DFT results

At the r2SCAN+U level, As2 Fe1 Ga1 O8 (space group C2, monoclinic) shows a volumetric mass density of 3.63 g/cc and a signed distance to the hull of all other phases (positive above) of 29 meV per atom.